r²SCAN+SOC gives a neutral Hf antisite on the Pt site (site 3 of 4) in Hf2Pt9Bi in P4/mmm, no. 123 (24-atom supercell, referenced to the pure elements) (remark: doubtful: it includes the strain energy of another functional's geometry) a defect formation energy of 0.6 eV.
OFR2 predicts that neutral interstitial N in Nb2RuPd5 in Pbam, no. 55 (32-atom host supercell) has a density of states within about 0.4 eV of the Fermi level of 0.538 states/eV per atom.
GGA-PBEsol gives a vanadium substitutional on Ta (site 3 of 3) in Ta3WO6 in R3, no. 146 (1-in-12 replacement) (remark: doubtful: the cells may differ in a second way, such as a distortion that only some of them made, so their differences needn't come from the stated change) a density of states within about 0.4 eV of the Fermi level of 0.496 states/eV per atom.
vdW-DF3-opt1 predicts that the (101) surface plane of VPt3Zn2 in P4/mmm, no. 123 (film thickness 10.7 Å) (remark: doubtful: it includes the strain energy of another functional's geometry) has a surface energy of 2.2 J/m2.
HISS gives the (10-10) surface plane of GaBiTe2 in R-3m, no. 166 (film thickness 6.3 Å) a computed band gap of 0.0 eV.
HSE gives the (110) surface of AuIn6Bi2 in P2/m (7.6 Å film) (remark: doubtful: it includes the strain energy of another functional's geometry) a surface energy of 0.3 J/m2.
SevenNet-0 (machine-learned potential) predicts that Hf3PdCu2Zn3 in P-62m, no. 189 has an energy of formation of -0.3 eV/atom.
PET-OMAD-S (machine-learned potential) gives a Hf substitutional on Ti in Ti3Si in Pm-3n, no. 223 (1-in-24 replacement) a substitution energy of 0.4 eV.
GGA-PBEsol gives Cr12Sn3Si in Fm-3 an energy of formation of 0.1 eV/atom.
LDA gives Nb4Cr4Sn in Imm2 (remark: doubtful: it includes the strain energy of another functional's geometry) an energy of formation of 0.1 eV/atom.
r²SCAN+D3(BJ)+SOC gives LaYSb in P4/nmm a volume of 31 Å³/atom.
GGA-PBEsol predicts that the (101) surface of Mg2Pd in I4/mcm (6.3 Å film) has a work function of 3.9 eV.
BEEF-vdW gives Co substituting for Fe (14-fold site) in Fe4Al3B2 in P4/mmm (1 in 16) a density of states within about 0.4 eV of the Fermi level of 0.460 states/eV per atom.
PET-OMat-S (machine-learned potential) gives La3MnAlS7 in P63, no. 173 (remark: not the ground state) an energy of formation of -1.7 eV/atom.
optPBE-vdW predicts that a neutral As vacancy (site 2 of 4) in Ga5AlAs4Sb2 in Pmm2 (24-atom cell) (remark: doubtful) has a net spin moment of the cell of 0.333 μB and a largest spin moment on one atom of 0.021 μB.
HSE gives the (110) surface plane of Y4ScAu5 in P4/mmm, no. 123 (film thickness 7.4 Å) a work function of 3.3 eV.